Crystal; Case; Theory; Remark; Bader charge of the reacting Cu atom at the transition state [e]; Bader charge of the reacting Ru atom at the transition state [e]; Bader charge of the reacting C atom at the transition state [e]
Cu(111) (clean surface); "reaction Ru(tmm)(CO)3 → Ru(tmm)(CO)2* + CO* (Ru(tmm)(CO)3 = tricarbonyl(trimethylenemethane)ruthenium) at a full inhibitor layer of hexanethiol (bound by HexSH → C6H13S* + ½ H2; 6.1 per nm²), less one molecule per cell,, in-plane cell area 1.48 nm²"; r2SCAN+rVV10; "an unconfirmed saddle; the inhibitors move aside, over an unknown barrier"; 0.14; 0.71; 0.76